DFT results

When C14H8AsF8N3S [No. 15] is calculated with r2SCAN+rVV10, the quadrupole coupling size (S) is 28.9 MHz and the highest NQR line (S) is 14.8 MHz.

We ran r2SCAN on La6Sb4O12Se3 [Fd-3m] and found that its quadrupole coupling size (Sb) is 446 MHz, its highest NQR line (Sb) is 134 MHz, its field gradient Vzz (O) is 6.57 ×10²¹ V/m², its field gradient's asymmetry (O) is 0.13, its quadrupole coupling size (O) is 4.07 MHz and its highest NQR line (O) is 1.22 MHz.

When Rb2CrTiS4 [No. 70] is calculated with r2SCAN+rVV10, the quadrupole coupling size (Cr) is 13.2 MHz, the highest NQR line (Cr) is 7.36 MHz, the field gradient Vzz (Ti) is 3.91 ×10²¹ V/m², the field gradient's asymmetry (Ti) is 0.74, the quadrupole coupling size (Ti) is 23.3 MHz and the highest NQR line (Ti) is 4.71 MHz.

When ZrMnSb2 [P-3m1] is calculated with r2SCAN, the quadrupole coupling size (Mn) is 23.0 MHz, the highest NQR line (Mn) is 6.91 MHz, the field gradient Vzz (Sb) is 1.84 ×10²¹ V/m², the field gradient's asymmetry (Sb) is 0.00, the quadrupole coupling size (Sb) is 24.1 MHz and the highest NQR line (Sb) is 7.24 MHz.

We ran r2SCAN+U+rVV10 on Rb3NaCo2Br8 [No. 164] and found that its quadrupole coupling size (Co) is 8.09 MHz and its highest NQR line (Co) is 1.73 MHz.

When Sr2Cu2Ga3 [No. 12] is calculated with r2SCAN, the quadrupole coupling size (Cu) is 13.1 MHz and the highest NQR line (Cu) is 6.56 MHz.

We ran r2SCAN+rVV10 on NaGeI3 [P21/m] and found that its quadrupole coupling size (Ge) is 5.17 MHz and its highest NQR line (Ge) is 0.854 MHz.

We ran r2SCAN on BaMg2PdGa [No. 123] and found that its quadrupole coupling size (Pd) is 65.4 MHz, its highest NQR line (Pd) is 19.6 MHz, its field gradient Vzz (Ga) is -14.8 ×10²¹ V/m², its field gradient's asymmetry (Ga) is 0.00, its quadrupole coupling size (Ga) is 61.2 MHz and its highest NQR line (Ga) is 30.6 MHz.

We ran r2SCAN on VMo2 [No. 139] and found that its quadrupole coupling size (Mo) is 0.091 MHz and its highest NQR line (Mo) is 0.027 MHz.

We ran r2SCAN+rVV10 on Cs2Mg2Te2Se [No. 12] and found that its quadrupole coupling size (Mg) is 4.29 MHz, its highest NQR line (Mg) is 1.25 MHz, its field gradient Vzz (Te) is -9.04 ×10²¹ V/m², its field gradient's asymmetry (Te) is 0.43, its field gradient Vzz (Se) is 12.4 ×10²¹ V/m² and its field gradient's asymmetry (Se) is 0.33.

We ran r2SCAN+rVV10 on LiReBr6 [C2/m] and found that its quadrupole coupling size (Re) is 304 MHz and its highest NQR line (Re) is 91.1 MHz.

When RbBa2Cr2F11 [No. 139] is calculated with r2SCAN+U, the quadrupole coupling size (Ba) is 16.2 MHz, the highest NQR line (Ba) is 8.11 MHz, the field gradient Vzz (Cr) is 0.80 ×10²¹ V/m², the field gradient's asymmetry (Cr) is 0.00, the quadrupole coupling size (Cr) is 2.90 MHz and the highest NQR line (Cr) is 1.45 MHz.